{"formula": "AsTeSe3 (001) surface", "sg": "P21/m", "xc": "r2SCAN+rVV10", "remark": "perhaps lowered by a distortion", "surface energy [J/m²]": 0.11}
{"formula": "Mg6FeO8", "sg": "Fm-3m", "xc": "r2SCAN+U", "largest atomic moment [μB]": 1.89, "magnetisation [T]": 0.00, "lead of parallel spins over the best other order [meV per magnetic atom]": -1}
{"formula": "pyrochlore Ca2Ta2O7", "xc": "HSE06", "remark": "without LO-TO splitting", "highest zone-center phonon [cm⁻¹]": 921}
{"formula": "BaBS3", "sg": "P1", "xc": "G0W0@r2SCAN", "theoretical excess of the least direct gap over the band gap by G0W0, before the exciton [eV]": 0.03}
{"formula": "ordered PdIn0.5Ga0.5 (11-20) surface", "sg": "P63/mmc", "xc": "r²SCAN", "work function [eV]": 4.51}
{"formula": "RuIr2", "sg": "P-3m1", "xc": "r²SCAN", "density [g/cm³]": 19.24, "energy above competing phases [meV/atom]": 21, "cohesive energy [eV/atom]": 6.85, "states at Fermi level [per eV per atom]": 0.89}
{"formula": "Zr2Fe7", "sg": "C2/m", "xc": "r2SCAN+DMFT at 600 K with a fixed double counting, paramagnetic, with an assumed rate for phonons", "resistivity at 600 K by DMFT [μΩ cm]": 95}
{"formula": "Sn3WO6", "sg": "P63", "xc": "r2SCAN+rVV10", "electrons' distance to the next band at their edge [eV]": 0.09, "holes' least distance to the next band, among the states near their edge [eV]": 0.02, "hole mass in the lightest direction [mₑ]": 2.71, "hole mass in the heaviest direction [mₑ]": 3.19, "distance from the holes' edge to the other spin's [eV]": 0.00, "holes' distance to the next band at their edge [eV]": 0.17}